Task: estimate the optB86b-vdW on r2SCAN geometries result for vacancy-mediated migration of iron in TiC (titanium carbide) (Fm-3m) (substituting for Ti, as a complex with a vacant Ti site) (remark: not checked against measurements; an upper bound; a lower path may be missing; activation energies built on it missed their lab check).
Answer: migration energy for three-dimensional diffusion 6.13 eV and highest saddle-point energy for solute jumps, relative to the most stable solute–vacancy pair 5.74 eV